Cu4 O4 S1 Sc4 Se3 [P4mm, No. 99] by optB86b-vdW (remark: doubtful: it includes the strain energy of another functional's geometry) => formation energy -1.96 eV/atom
HfZrTiN3 [P3m1] by PET-OMat-S (machine-learned potential) => lowest optical phonon at the zone centre (negative if imaginary) 118.3 cm⁻¹
Hg1 Mg2 Te6 Zn3 [P3m1, No. 156] by MACE-MPA-0 (machine-learned potential) => elastic constant C44 13.35 GPa, Poisson's ratio (Hill average) 0.322, longitudinal speed of sound in a polycrystal 3.426 km/s, transverse speed of sound in a polycrystal 1.754 km/s, elastic Debye temperature 183.3 K
NaScIn2Cl6 [R3] by GW (G0W0 from HSE06) => calculated smallest direct gap 5.911 eV
Al3 As2 Cu1 Se2 [P-4m2, No. 115] by LDA => mean electron effective mass 0.13 m_e
2H-tungsten(IV) telluride, (0001) biaxial strain, ε = +0.8% by rVV10 => energy relative to the unstrained cell 1.464 meV/atom, mean in-plane stress, positive in tension 1.092 GPa
phi-AgIn2 [I4/mcm], -1.5% biaxial strain in the (110) plane by r2SCAN+D4+SOC => density of states within about 0.2 eV of the Fermi level 0.372 states/eV per atom, energy relative to the unstrained cell 0.854 meV/atom, mean in-plane stress, positive in tension -0.564 GPa
ZnIn4P4Se [R3m] by MACE-MPA-0 (machine-learned potential) (remark: without LO-TO splitting) => highest zone-center phonon frequency 335 cm-1